- manganese metagermanate [C2/c], temp. 300 K: r²SCAN+U frequency below which heat is carried in 100 nm grains (50%) 80 cm-1, frequency below which heat is carried in 100 nm grains (90%) 228 cm-1
- SrMn₃(P₂O₇)₂ [P2₁/c], temp. 300 K: r²SCAN+U frequency below which heat is carried in 100 nm grains (50%) 64 cm-1, frequency below which heat is carried in 100 nm grains (90%) 181 cm-1
- FrLiPo [P4/nmm], temp. 300 K: r²SCAN+rVV10 frequency below which heat is carried in 100 nm grains (50%) 27 cm-1, frequency below which heat is carried in 100 nm grains (90%) 57 cm-1
- KGdP₄O₁₂ [C2/c], temp. 300 K: DFT (r2SCAN) frequency below which heat is carried in 100 nm grains (50%) 61 cm-1, frequency below which heat is carried in 100 nm grains (90%) 475 cm-1
- Ca2LaRuO6 [P-1], at 600 K: DFT (r2SCAN) frequency below which heat is carried in 100 nm grains (50%) 61 cm-1, frequency below which heat is carried in 100 nm grains (90%) 263 cm-1
- MgP₂ (magnesium phosphide) [P4₃2₁2], temp. 300 K: DFT (r2SCAN) frequency below which heat is carried in 100 nm grains (50%) 76 cm-1, frequency below which heat is carried in 100 nm grains (90%) 185 cm-1
- RbUO₃ (rubidium uranium oxide) [Pm-3m], temp. 300 K: r²SCAN+U frequency below which heat is carried in 100 nm grains (50%) 120 cm-1, frequency below which heat is carried in 100 nm grains (90%) 317 cm-1
- TiV2Se4 [C2/m], at 600 K: DFT (r2SCAN) frequency below which heat is carried in 100 nm grains (50%) 69 cm-1, frequency below which heat is carried in 100 nm grains (90%) 146 cm-1